DFT results

- ZnNiSi2O6 in C2/c: DFT-PBE mean bond length between the Zn site and its 8 nearest neighbours 2.496 angstrom